Simulation summary

* orthorhombic Mg<sub>2</sub>Cd<sub>4</sub>SeTe<sub>5</sub> (space group Pmm2), neutral point defect V<sub>Te</sub> (site 3 of 5), 24-atom supercell, referenced to the pure elements: PET-OMat-S (machine-learned potential) formation energy 2.18 eV
* orthorhombic tantalum(V) oxide (space group Cmmm), neutral point defect Ta<sub>i</sub>, Ta-rich case, periodic cell with 28 atoms: PBEsol formation energy 2.75 eV